Computed values

hydroxylated monoclinic HfO2(-111), with 2.3 terminal OH and 2.3 bridging OH per nm², C atom (in C4H12HfN2; bonded to 3 H and N; one of 4 alike) of the adsorbed product of the step O-H* + O-Hf(NMe2)3* → (O)2Hf(NMe2)2* + HNMe2 (earlier: Hf(NMe2)4 binds at O-H and loses NMe2 as HNMe2), coverage 0.76 per nm²; PBEsol ΔSCF on r2SCAN+rVV10 geometries (remark: not checked against measurements; the product may have lower forms); C 1s binding energy shift relative to C bonded to 3 H and one N in gas-phase TDMAH -0.54 eV
α-cristobalite SiO2 (101) with silanol number αOH = 4.9 nm⁻² (single silanols), C atom (in C10H24N3W; bonded to 3 H and C; one of 6 alike) of the adsorbed product of the step O-H* + W(NtBu)2(NMe2)2 → O-W(NtBu)2(NMe2)* + HNMe2, adsorption density 0.61 nm⁻²; HSE06 ΔSCF on r2SCAN+rVV10 geometries (remark: not checked against measurements; the product may have lower forms); core-level C 1s binding-energy shift (relative to C bonded to 3 H and C in gaseous W(NtBu)2(NMe2)2) -0.01 eV
non-crystalline Si3N4 functionalized with NH2 at 4.3 groups/nm² and NH at 4.3 groups/nm², C atom (in C3H9Si; bonded to 3 H and Si; one of 3 alike) of reacted SiHMe3 (split into C3H9Si (on N) and H (on Si)), adsorption density 0.86 nm⁻²; PBEsol ΔSCF on r2SCAN+rVV10 geometries (remark: not checked against measurements; one small patch, and a learned potential made the glass; the surface is metastable, as it has a lower form; other products may be lower); core-level C 1s binding-energy shift (relative to C bonded to 3 H and Si in gaseous SiHMe3) -1.33 eV
clean Ru(0001), C atom (in C2H6N; bonded to 3 H and N; one of 2 alike) of reacted Sn(NMe2)4 (split into C6H18N3Sn (on Ru) and C2H6N (on Ru)), adsorption density 0.99 nm⁻²; RPBE ΔSCF on r2SCAN+rVV10 geometries (remark: not checked against measurements; other products may be lower); C 1s BE shift vs. C bonded to 3 H and N in Sn(NMe2)4(g) (WF of adsorbate-free surface added) -0.84 eV